Q: What does TASK on r2SCAN geometries give for Si3Ge:In (P-4m2, [In] = 1.9×10²⁰ cm⁻³, 0.521% of Si sites) (ordered alloy, periodic array of neutral dopants, site beside 2 Si and 2 Ge, at the undoped r2SCAN lattice, site symmetry mm2, no spin-orbit coupling) (remark: not checked against measurements; another form is close in energy, and other methods may prefer it)?
A: The valence band maximum minus Fermi energy for the pristine crystal with an equal number of holes in the rigid-band picture is 0.138 eV and the density of states at EF with the host bands unperturbed and EF shifted to give the same hole concentration is 2.3e+21 per eV per cm³.